the gas-phase dissociative ionization e⁻ + TaF5(NMe3) → TaF5 + NMe3⁺ + 2 e⁻
functional: r2SCAN-D4//ωB97X-D3(BJ)
remark: not checked against measurements
thermochemical threshold at 0 K: 8.84 eV

Ta adatom on Al/Ta-terminated D022 Al3Ta(112), unreconstructed surface
functional: PBEsol
remark: not checked against measurements; its lowest form is Ta on Al's site plus Al adatom
E_form^eff (T = 300 °C, vs. bulk crystal at exact stoichiometry): 1.71 eV

β-silicon nitride [P6_3/m], Pt at the Si position, charge +1, spin 1/2, about Cs symmetry, nucleus: Si with 4 N at 1.71 to 1.74 Å, 3.15 Å from the atom with the most spin
functional: HSE06
remark: the isotropic part lacks core polarization
²⁹Si HFC A_xx (principal value of smallest magnitude): -4.34 MHz
²⁹Si A-tensor principal component of second-largest magnitude: -4.44 MHz
²⁹Si A-tensor eigenvalue of greatest magnitude: -9.19 MHz

the aqueous reaction HCl + Hf(OH)3(OHfF(OH)2) → HfFCl(OH)2 + Hf(OH)4, undissociated molecules at 1 mol/L in pure water, no explicit solvent
functional: r2SCAN-D4/SMD//B3LYP-D4
remark: checked against only a few measurements
reaction free energy at 25 °C: -29.2 kJ mol⁻¹

4H-silicon carbide, vacancy-N pair (V_Si–N_C), 4H polytype, charge 0, spin 3/2, on the hexagonal site of C and the quasi-cubic site of Si, about Cs symmetry, nucleus: Si with 4 C at 1.84 to 1.89 Å, 1.84 Å from the atom with the most spin, mean of 3 alike
functional: PBEsol on HSE06 geometries
remark: a state with opposed spins is lower; not HSE06's ground state
spin-up minus spin-down electron count in the atom's Voronoi cell: 0.014 electrons

bimolecular gas-phase abstraction step H + Zn(CH3)2 → Zn(CH2)(CH3) + H2
functional: CCSD(T)//ωB97X-D3(BJ)
remark: the same calculation in ωB97M-V missed its lab check on activation energies; its basis overbinds saddles with such heavy atoms, so the barrier is probably too low
activation enthalpy at 298 K relative to the separated reactants on the doublet surface: 33.1 kJ mol⁻¹

amorphous In-Ga oxide (In:Ga = 1:5), O atom (bonded to 2 In and 2 Ga at 1.83 to 2.54 Å), defect-free, quenched sample 1
functional: HSE06 on r2SCAN geometries
remark: such values missed their lab check; a learned potential made the glass
C_Q (e²qQ/h) of ¹⁷O: -3.40 MHz

interstitial oxygen near the interface between amorphous Al2O3 and the underlying amorphous InGa3Zn2O8, 1.2 Å into the amorphous Al2O3 from interface 2, bonded to 1 Ga + 1 O + 1 Zn at charge +2, bonded to 2 Al + 1 Zn at charge -2
functional: HSE06
remark: one site in one model; this method missed its lab check
isotropic part of the 17O hyperfine tensor at the atom with the largest spin, charge state -1: -58.4 MHz

a-SiO2 surface covered with fluorine at 4.1 atoms/nm², reaction SiMe3(NMe2) → SiMe3* + NMe2* (opening one of the surface's Si-O bonds; SiMe3(NMe2) = (dimethylamino)trimethylsilane), cell footprint 1.45 nm², gas pressure set to 10 Pa
functional: transition-state theory on rev-vdW-DF2//r2SCAN+rVV10
remark: this method missed its lab check on sticking probabilities; an unconfirmed saddle; one patch of a glass that a learned potential made; the slab has a lower form; with estimated vibrations
activation energy of the reaction from the adsorbed state, from the local Arrhenius slope at 250 °C: 1.06 eV
lg(k/s⁻¹) for the reaction starting from the adsorbed state, 250 °C: 0.2
log10 of the rate constant of the reverse reaction in s⁻¹ at 250 °C: -3.6
decadic logarithm of the reaction probability per incident molecule at 250 °C: -13.2

hexagonal wurtzite Al0.67Sc0.33N with a cation-site Ti fraction of 2.08% and an anion-site C fraction of 2.08%, zero pressure, one Al31Sc16TiCN47 SQS
functional: r2SCAN
κ_⊥ (static, perpendicular to c, fixed strain): 9.70
c-axis static dielectric constant, strain-clamped: 13.43

Si2H6 + Cl → SiH3SiH2 + HCl reaction with all species adsorbed on Ni/Si-terminated NiSi(111)
functional: r2SCAN+rVV10//rev-vdW-DF2
remark: the same calculation in rev-vdW-DF2 missed its lab check
activation energy relative to the separately adsorbed reactants: 1.41 eV

rock-salt magnesium oxide, H-vacancy pair (H_i–V_Mg), charge +1, spin 1, about Cs symmetry, nucleus: O with 5 Mg at 2.05 to 2.09 Å, 3.03 Å from the atom with the most spin, mean of 2 alike
functional: r2SCAN on HSE06 geometries
remark: HSE06, which gave the structure, may spread the hole too far; in a test radical the isotropic part was over 25% off the all-electron value
¹⁷O A_iso: -9.18 MHz
¹⁷O anisotropic hfi parameter (A∥ − a)/2: -10.2 MHz